DFT results

| compound | symmetry | functional | remark | result |
|---|---|---|---|---|
| Ga3Rh2Fe | No. 123 | PET-OMat-S (machine-learned potential) | - | elastic stiffness coefficient c44 76.79 GPa; VRH Poisson's ratio 0.308; speed of sound (longitudinal, polycrystalline) 5.360 km/s; polycrystalline shear wave velocity 2.825 km/s; Debye temperature Θ_D from the average sound velocity 396.8 K |
| HgFeCd2Te4 | No. 25 | N12 | doubtful: it includes the strain energy of another functional's geometry | formation energy per atom -0.10 eV atom⁻¹ |